[DFT-PBEsol] Nb [Im-3m], Re solute substituting for Nb at the edge dislocation with Burgers vector 1/2⟨111⟩, 1/2⟨111⟩(110) slip system, dislocation line along ⟨112⟩, one defect every 8.0 Å along the dislocation: nearest-neighbor distance of Re at the dislocation core = 2.51 angstrom, Loewdin partial charge of the rhenium atom at the dislocation core = 0.16 e, distance of the lowest-energy site from the dislocation core centre = 1.1 angstrom, excess Voronoi volume of the lowest-energy site, evaluated in the undecorated dislocation core = -3.5 %